Simulation summary

- sulfur outdiffusion at the rhodium (100) surface, areal density 1.7 S nm⁻², outward hop from the lowest-energy site between 2.15 and 4.3 Å deep to the lowest-energy on-surface site: rev-vdW-DF2 + harmonic transition-state theory (remark: not checked against measurements; the saddle leads to a state with a displaced host atom) lg(k/s⁻¹) at 200 °C 10.5, lg(k/s⁻¹) at 300 °C 11.0, lg(k/s⁻¹) at 400 °C 11.3
- aqueous cleavage of the Si-H bond of Si(OH)-H on an edge of a ten-atom cage cut from silicon and capped with H, as on a (100) face (a cluster model of silicon) by water (helped by NH3), explicit solvation by 3 further H2O, 1 mol dm⁻³ etchant, by an associative mechanism: LC-ωPBE-D3(BJ)/SMD//B3LYP-D4 (remark: this method missed its lab check) ΔG(separated reactants → reactant complex) at 25 °C 14.1 kJ mol⁻¹, first transition-state free energy with respect to infinitely separated reactants (silicon–oxygen bond formation and hydrogen transfer, 25 °C) 50.1 kJ mol⁻¹, Gibbs free energy of the first intermediate (adduct) relative to the separated reactants at 25 °C 47.2 kJ mol⁻¹, Gibbs free energy of the second intermediate (bond cleaved, new group on the central atom) relative to the separated reactants at 25 °C 56.1 kJ mol⁻¹, Gibbs energy ΔG of transition state 3 (hydrogen transfer step) with respect to infinitely separated reactants at 25 °C 56.9 kJ mol⁻¹, Gibbs free energy of the product complex relative to the separated reactants at 25 °C -62.7 kJ mol⁻¹
- Si-site P complexed with H in the vicinity of the Si(001)–Si3N4 interface, 1.2 Å from interface 1 on the Si side: HSE06 (remark: one site in one model) net spin polarization N↑ − N↓ in charge state +1 1 μB, peak single-atom spin from Hirshfeld population analysis, on P, in the +1 charge state 0.47 μB
- an intermediate of the gas-phase protolysis Ta(OH)3I2 + H2O → Ta(OH)4I + HI, singlet, whose only reacting bonds are the old H-O and the new Ta-O: ωB97X-D3(BJ) hydrogen–iodine distance for the bond that the reaction forms 2.23 angstrom, Mayer bond order of the H–I bond formed in the reaction 0.29
- Al1 C1 Ta2 (P6_3/mmc), iridium on the aluminum site (Ir_{Al}): PBEsol on r2SCAN geometries (remark: not checked against measurements) solution energy of Ir relative to bulk Ir and bulk Al 0.39 eV
- near-interface V_Ga-H defect in a pseudomorphic Al0.25Ga0.75N/GaN(0001) heterostructure, 4.2 Å into the Al0.25Ga0.75N from interface 1, the Ga face, (0001), of GaN against Al0.25Ga0.75N: r2SCAN (remark: one site in one model; shallow levels aren't counted; a broken-symmetry spin state) thermodynamically stable charge state for EF at the GaN valence band maximum 1 e, lowest-energy charge state with the Fermi level at the GaN CBM -2 e
- reaction RuCl4* + Si* → RuCl3* + SiCl* on Ru/Si-terminated CsCl-type RuSi(110) precovered with 14.4 Si per nm², surface cell area 0.97 nm²: harmonic transition-state theory on r2SCAN+rVV10//rev-vdW-DF2 (remark: the same calculation in rev-vdW-DF2 missed its lab check on clean surfaces' barriers; the surface itself rearranges; the layer rearranges into a higher form than its reference, and a lower one may exist; an adsorbed state may be short-lived; only an estimate, as no saddle converged) log10(k_rev/s⁻¹) at 300 °C, per site at unit coverages -26.8
- Ag (Fm-3m), tensile loading in the [100] direction, uniaxial stress state: r2SCAN (remark: past the first instability in r2SCAN) volume change at 12.5% tensile strain 3.9 %, volume change at 15% tensile strain 5.0 %, volume change at 17.5% tensile strain 6.3 %, volume change at 20% tensile strain 7.7 %, volume change at 22.5% tensile strain 9.3 %, volume change at 25% tensile strain 10.9 %
- the gas-phase ligand exchange Ta(CH3O)5 + SiH2Cl2 → Ta(CH3O)4Cl + SiH2ClOCH3: ωB97X-D3(BJ) TS entropy at 298 K and 1 bar relative to separated reactants (singlet pathway, step 2 of 2) -208.7 J/(mol K), zero-point vibrational energy (ZPVE) of the transition state relative to the separated reactants for singlet step 2 of 2 8.2 kJ mol⁻¹
- a 6-layer stack of WS2 in AbA CaC AbA BcB AbA BcB stacking, sites lettered from the bottom, anions in capitals: LDA (remark: not checked against measurements) theoretical VBM–CBM gap 0.9 eV
- amorphous Si3N4 surface terminated with 4.3 NH2 and 4.3 NH per nm², etch step (*N)Si(OH)3 + H2O(g) + H2O(g) → *NH + H2O(g) + Si(OH)4(g) (H2O breaking the last Si-N back bond, with a second H2O as the proton's relay; once the site has reacted with 2 H2O), scission of the 1.71 Å bond at the Si with starting bonds Si-O 1.63, 1.64, 1.64 Å and Si-N 1.71 Å, in-plane cell area 1.16 nm²: r2SCAN+rVV10 (remark: its edge-sharing tetrahedra may be unusually reactive; one patch of a glass that a learned potential made; one site of one small amorphous model; the surface is metastable, as it has a lower form) vacuum-referenced energy of the slab's highest occupied state after reaction and desorption of any volatile product -4.45 eV, lowest unoccupied orbital energy ε_LUMO of the slab relative to E_vac (post-step, any volatile product removed) -0.76 eV, dipole moment change Δμz per cell (z pointing out of the surface, after minus before the step, any volatile product removed) 0.38 e Å
- corundum (Al2O3), hafnium on the aluminum site neighboring fluorine on the oxygen site (Hf_{Al}–F_{O}), most favourable atomic arrangement for each defect charge: HSE06 (remark: a charge isn't stable at this strain; not checked against measurements) E_form(ε_biax = -2%) − E_form(ε_biax = 0), (001) plane, q = 0 1059 meV